Computed values

| Formula | Symmetry | Theory | Remark | Volume [Å³ per atom] |
|---|---|---|---|---|
| CdHOF | Pmn21 | SevenNet-0 (machine-learned potential) | - | 12.1 |
| MoPt3 | P63/mmc | r2SCAN meta-GGA | - | 15.2 |
| AlInSe2 | Cm | DFT (PBEsol) | doubtful: it relaxed to a cell whose proportions differ from the given one's by over 8% | 22.5 |
| AgCuAl2 | Cmme | PET-MAD-S 1.6 (machine-learned potential) | - | 14.9 |